chalcopyrite CdSnP2 (I-42d) was studied in PBE0, where its heat of formation equals -0.17 eV per atom. When it is measured, the formation enthalpy is -89.8 kJ/mol.
MnNa<sub>2</sub>Ge<sub>2</sub>Se<sub>6</sub> (I4/mcm) was studied in vdW-DF2, where its heat of formation equals -0.59 eV per atom.